Task: estimate the DFT-r2SCAN result for an O atom (bonded to 1 In, 1 Ga and 1 Zn; 2.14 Å from the defect) at interstitial H (charge +1; as a hydroxyl; nearest metals In at 2.8 Å, Zn at 2.9 Å, In at 3.0 Å, Zn at 3.0 Å and In at 3.1 Å) in low-density amorphous InGaZnO4 (5.24 g/cm³) (remark: not checked against measurements; a learned potential made the glass; includes a lasting rearrangement of the glass; without the cell's charged background, about 0.2 eV higher per unit of positive charge; with the core hole its sign may differ).
Answer: initial-state O 1s binding-energy shift (relative to its element's mean in the defect-free film) 0.27 eV and initial-state O 1s binding-energy shift (relative to the same atom without the defect) 0.65 eV